Simulation summary

Task: estimate the r2SCAN+rVV10 result for a (001) slab of Y4IrTe2Se (space group P2/m, #10) (terminated by a half-occupied layer of Te over 2 Y).
Answer: γ_avg 1.05 J/m^2 and mean surface stress (f_xx + f_yy)/2 (tension positive) 0.3 N/m

Q: What does r2SCAN with HSE06 band edges give for the Ni_Ag defect in KAgO (space group I4/mmm, #139)?
A: The photoluminescence linewidth at 300 K for recombination of a conduction-band electron with the defect in charge state +1 is 0.39 eV.

Task: estimate the HSE06 result for a (101) slab of MgAl2SiN4 (space group I-42m, #121) (terminated by a half-occupied layer of Mg over N, from the bulk band edges).
Answer: VBM depth below vacuum 6.22 eV

Q: What does r2SCAN with HSE06 band edges give for interstitial Te in Bi2Te2O5(TeO3)2 (space group P21/c) (in the growth that favours it most)?
A: The ΔE_f(q = +4) with the Fermi energy at the VBM is -5.10 eV, the ΔE_f(q = +3) with the Fermi energy at the VBM is -2.55 eV, the ΔE_f(q = +2) with the Fermi energy at the VBM is -0.98 eV, the ΔE_f(q = +1) with the Fermi energy at the VBM is 1.46 eV, the ΔE_f(q = 0) with the Fermi energy at the VBM is 3.19 eV and the ΔE_f(q = -1) with the Fermi energy at the VBM is 5.58 eV.

Task: estimate the r2SCAN result for a randomly substituted solid solution of Ir0.746Rh0.254 (space group Fm-3m, #225).
Answer: cell volume per atom 14.1 Å³/atom

Q: What does HSE06 give for the (10-1) surface of NbS4 (space group C2/c) (ending in S over 2 S and S, from the bulk band edges)?
A: The conduction band minimum below the vacuum level is 3.59 eV.

Q: What does r2SCAN give for a (001) slab of TiCuSi (space group Pnma, #62) (terminated by Cu over Si)?
A: The work function Φ is 4.53 eV.

Q: What does r2SCAN give for the (100) surface of SrCu(OH)4·H2O (space group P2/c) (ending in half a plane of O over H and H, from the bulk band edges)?
A: The conduction band minimum below the vacuum level is 2.99 eV.